With r²SCAN, we obtain for ZrLaN$_{2}$ (space group R$\bar{3}$m) ((0001)-plane biaxial strain: +2.25%) a DOS near E$_{F}$ (about ±0.2 eV) of 0.262 states/eV per atom, an average v$_{F}$ of 7.553 10⁵ m/s, an E$_{strain}$ of 13.78 meV/atom and an avg. in-plane stress (+ = tension) of 6.740 GPa.

With EAM (force field), we obtain for Ni$_{12}$Pd$_{3}$Fe (space group P4/mmm) a cell volume per atom of 11.8 Å³ per atom.